Simulation summary

| crystal | space group | method | calculated E_gap [eV] |
|---|---|---|---|
| Hf2N2O | C2/m | PBEsol0 | 3.50 |